{"formula": "AuBaBiS3", "sg": "P2_1/m, #11", "xc": "MACE-MPA-0 (machine-learned potential)", "min. optical phonon freq. at Γ (imag. as negative) [cm^-1]": 19.21}
{"formula": "IrPd8", "sg": "I4/mmm", "xc": "DFT (PBEsol)", "min. optical phonon freq. at Γ (imag. as negative) [cm^-1]": 119.5}
{"formula": "Ti2TaNbNi2Si10", "sg": "I4/mmm", "xc": "DFT (PBEsol)", "min. optical phonon freq. at Γ (imag. as negative) [cm^-1]": -119.4}
{"formula": "Co2IrRu3W2", "sg": "Pmm2, #25", "xc": "SevenNet-0 (machine-learned potential)", "min. optical phonon freq. at Γ (imag. as negative) [cm^-1]": 60.02}
{"formula": "Ca2N (dicalcium nitride)", "sg": "R-3m, #166", "xc": "vdW-DF3-opt2", "min. optical phonon freq. at Γ (imag. as negative) [cm^-1]": 170.3}
{"formula": "Cd6S2Se3Te", "sg": "Cm", "xc": "MACE-MPA-0 (machine-learned potential)", "min. optical phonon freq. at Γ (imag. as negative) [cm^-1]": 32.11}
{"formula": "NiSc4", "sg": "I4/m, #87", "xc": "PET-OMat-S (machine-learned potential)", "min. optical phonon freq. at Γ (imag. as negative) [cm^-1]": 68.94}
{"formula": "Fe8Ge4Li3Zn", "sg": "I4/mmm, #139", "xc": "MACE-MPA-0 (machine-learned potential)", "min. optical phonon freq. at Γ (imag. as negative) [cm^-1]": -72.28}
{"formula": "Hf3Sn2", "sg": "P4/mbm, #127", "xc": "SevenNet-l3i5 (machine-learned potential)", "min. optical phonon freq. at Γ (imag. as negative) [cm^-1]": 39.21}
{"formula": "ordered In0.5Ga0.5P", "sg": "P3m1, #156", "xc": "MACE-MPA-0 (machine-learned potential)", "min. optical phonon freq. at Γ (imag. as negative) [cm^-1]": 68.76}
{"formula": "LiIn2S3I", "sg": "Cm", "xc": "PET-OMAD-S (machine-learned potential)", "min. optical phonon freq. at Γ (imag. as negative) [cm^-1]": 28.45}
{"formula": "AuHgS", "sg": "Cmcm, #63", "xc": "PET-OMAD-S (machine-learned potential)", "remark": "doubtful: it relaxed to a cell whose proportions differ from the given one's by over 8%", "min. optical phonon freq. at Γ (imag. as negative) [cm^-1]": -96.71}
{"formula": "Gd2InZn2", "sg": "P4/mbm, #127", "xc": "DFT (r2SCAN)", "min. optical phonon freq. at Γ (imag. as negative) [cm^-1]": 57.47}
{"formula": "CrGa2", "sg": "P6/mmm, #191", "xc": "PET-OMat-S (machine-learned potential)", "min. optical phonon freq. at Γ (imag. as negative) [cm^-1]": 59.27}
{"formula": "rutile zinc fluoride", "xc": "SevenNet-0 (machine-learned potential)", "min. optical phonon freq. at Γ (imag. as negative) [cm^-1]": 65.62}
{"formula": "Ba2InOSr", "sg": "P4/mmm, #123", "xc": "HSEsol", "min. optical phonon freq. at Γ (imag. as negative) [cm^-1]": 54.71}
{"formula": "Al5RhTi4", "sg": "P4/mmm, #123", "xc": "PET-MAD-S 1.6 (machine-learned potential)", "min. optical phonon freq. at Γ (imag. as negative) [cm^-1]": 74.15}
{"formula": "CO2 (carbon dioxide)", "sg": "Pnma, #62", "case": "at 1 GPa", "xc": "HSE06+D3", "min. optical phonon freq. at Γ (imag. as negative) [cm^-1]": 55.23}
{"formula": "Fe6Co2PtNi", "sg": "P4mm", "xc": "MACE-MPA-0 (machine-learned potential)", "min. optical phonon freq. at Γ (imag. as negative) [cm^-1]": 64.80}
{"formula": "AlCo7", "sg": "Fm-3m, #225", "xc": "DFT (PBEsol)", "min. optical phonon freq. at Γ (imag. as negative) [cm^-1]": 96.44}
{"formula": "Al2O6SrZr", "sg": "P4/mmm, #123", "xc": "rigid-ion Morse (force field)", "min. optical phonon freq. at Γ (imag. as negative) [cm^-1]": -139.5}
{"formula": "Fe5MnSi2", "sg": "P-4m2, #115", "xc": "SevenNet-l3i5 (machine-learned potential)", "min. optical phonon freq. at Γ (imag. as negative) [cm^-1]": 115.8}
{"formula": "C7H3F2N", "sg": "P2_1/m, #11", "case": "at 1 GPa", "xc": "r2SCAN+D3(BJ)", "min. optical phonon freq. at Γ (imag. as negative) [cm^-1]": 47.42}
{"formula": "CaMo2O8Pb", "sg": "I-4, #82", "xc": "DFT (PBEsol)", "min. optical phonon freq. at Γ (imag. as negative) [cm^-1]": 84.61, "one-third of the trace of the high-frequency dielectric tensor": 4.825, "lowest photon energy hν with α ≥ 10 μm⁻¹ [eV]": 2.932, "optical reflectance for 589 nm light [%]": 19.72, "refractive index at 589 nm": 2.598, "imaginary refractive index (589 nm)": 0.000}
{"formula": "CdPbTe2", "sg": "C2/m, #12", "xc": "SevenNet-0 (machine-learned potential)", "min. optical phonon freq. at Γ (imag. as negative) [cm^-1]": 10.41}
{"formula": "Ti5Cr", "sg": "Cmmm", "xc": "MACE-MPA-0 (machine-learned potential)", "min. optical phonon freq. at Γ (imag. as negative) [cm^-1]": 92.74}
{"formula": "ordered Cd0.75Mg0.25S0.75Se0.25", "sg": "Amm2, #38", "xc": "MACE-MPA-0+D3(BJ) (machine-learned potential)", "min. optical phonon freq. at Γ (imag. as negative) [cm^-1]": 28.08}
{"formula": "HfInS2", "sg": "R-3m, #166", "xc": "PET-OMat-S (machine-learned potential)", "min. optical phonon freq. at Γ (imag. as negative) [cm^-1]": 17.18}
{"formula": "ZrPt2Ga", "sg": "P42/mmc", "xc": "SevenNet-0 (machine-learned potential)", "min. optical phonon freq. at Γ (imag. as negative) [cm^-1]": -41.84}
{"formula": "Hf8W", "sg": "I4/mmm, #139", "xc": "DFT (PBEsol)", "min. optical phonon freq. at Γ (imag. as negative) [cm^-1]": -49.48}
{"formula": "BiMn2Sb", "sg": "R-3m, #166", "xc": "DFT (PBEsol)", "min. optical phonon freq. at Γ (imag. as negative) [cm^-1]": 90.79}
{"formula": "AuLi4", "sg": "I4/m, #87", "xc": "DFT (PBEsol)", "min. optical phonon freq. at Γ (imag. as negative) [cm^-1]": 160.7}